{"formula": "Al7P3As4", "sg": "R3m", "case": "neutral As-on-Al antisite (site 1 of 7), 42-atom cell, from the pure elements", "xc": "HSE06", "remark": "doubtful: it includes the strain energy of another functional's geometry", "formation energy E_f [eV]": 2.93}
{"formula": "ScNi4Ga", "sg": "F-43m", "case": "gold dopant on a nickel site (Au_Ni), 1-in-16 replacement", "xc": "vdW-DF-cx", "DOS within ~0.4 eV of EF [states/eV per atom]": 0.771}
{"formula": "NbVMn2", "case": "(110)-cut slab, thickness ≈ 10 Å, Fe substituted for the outermost Mn", "xc": "HSE06", "DOS within ~0.2 eV of EF [states/eV per atom]": 0.375}
{"formula": "Hf2PSe2", "sg": "R-3m", "case": "two-dimensional (2D) nanosheet, 2-layer-thick film", "xc": "r2SCAN+D3(BJ)", "DOS within ~0.2 eV of EF [states/eV per atom]": 0.296}
{"formula": "Hf2Au8Zn", "sg": "Immm", "case": "(001) surface, 12.7 Å film", "xc": "mBEEF", "remark": "doubtful", "DOS within ~0.2 eV of EF [states/eV per atom]": 0.371}
{"formula": "MgScGa (110)", "sg": "F-43m", "case": "9.0-Å-thick slab", "xc": "HSE06", "ionization potential (IP) [eV]": 4.14}
{"formula": "Ba2AuAs", "sg": "Fm-3m", "xc": "HSE06", "isotropic aggregate VP [km/s]": 3.064, "polycrystalline transverse sound velocity [km/s]": 1.776, "Debye temperature derived from elastic moduli [K]": 185.0}
{"formula": "Zr2RhPt3Si4", "sg": "P-4m2", "case": "neutral missing silicon atom (v_Si) (site 1 of 3), 40-atom supercell", "xc": "r2SCAN", "DOS within ~0.4 eV of EF [states/eV per atom]": 0.325}
{"formula": "YFeSi", "sg": "P4/nmm", "case": "neutral missing iron atom (v_Fe), relative to the pure elements, supercell of 24 atoms", "xc": "r2SCAN", "formation energy E_f [eV]": 0.84}
{"formula": "Al3Pt2", "sg": "P-3m1", "xc": "HSE06", "calculated E_gap [eV]": 0.00}
{"formula": "AuCu4", "sg": "I4/mmm", "xc": "LDA", "remark": "doubtful: it includes the strain energy of another functional's geometry", "formation enthalpy [eV per atom]": 0.02}
{"formula": "Zr4AgZn", "sg": "P4/mmm", "case": "neutral Zn-on-Ag antisite, 24-atom cell, from the pure elements", "xc": "HSE06", "remark": "doubtful: it includes the strain energy of another functional's geometry", "formation energy E_f [eV]": -0.14}